Calculated properties

Calculations on a slab model of the orthorhombic Pca21 ZrO₂ (111) surface (free-standing, 5 cation layers) (polarization along c, chlorine substituted for oxygen 2:1 on both surfaces, 1 O replaced per surface per 46 Å² cell) with PBEsol on r2SCAN+rVV10 geometries (remark: not checked against measurements; includes the effect of the field from its faces' net charge; it may have no barrier to the lower form; only metastable) yield a surface excess energy per unit area, averaged over the top and bottom surfaces and referenced to the crystal and free HCl and H₂O at 0 K of 0.702 J/m², an E − E_ref (ref.: bulk monoclinic P21/c with isolated HCl and H₂O at 0 K) of 252.8 meV per cation and an oxygen-to-chlorine substitution energy of the bare film per O replaced by 2 Cl (reactant HCl, byproduct H₂O, negative if favorable) of -1.683 eV. Calculations on a slab model of the orthorhombic Pca21 HfO₂ (001) surface (free-standing, 6 cation layers) (c as the polar axis, biaxial strain of +3%, no adsorbates, positive and negative faces defined by the unrelaxed slab's polarization) with r2SCAN+rVV10 (remark: not checked against measurements; the film left that phase as it relaxed, and what it became depends on the search) yield a (E_slab − N·E_bulk)/(2A), with E_bulk at the same strain as the slab of 1.755 J/m², an E_rel (ref. bulk m-phase, P21/c, at zero strain) of 637.7 meV per cation and a vacuum level difference between the polar faces (positive minus negative) of 0.00 eV. With PBEsol on r2SCAN+rVV10 geometries, we obtain for a free-standing (111) film of 2 cation layers cut from polar orthorhombic (Pca21) Hf0.5Zr0.5O2 (polar axis c, Hf and Zr in alternate planes, with 4 × (O replaced by 2 F) on each face per 45 Å² cell) (remark: not checked against measurements; includes the effect of the field from its faces' net charge; it may have no barrier to the lower form; only metastable) a surface excess energy per unit area, averaged over the top and bottom surfaces and referenced to the crystal and free HF and H₂O at 0 K of -0.677 J/m², an E − E_ref (ref.: bulk monoclinic P21/c with isolated HF and H₂O at 0 K) of -424.5 meV per cation and an oxygen-to-fluorine substitution energy of the bare film per O replaced by 2 F (reactant HF, byproduct H₂O, negative if favorable) of -1.356 eV.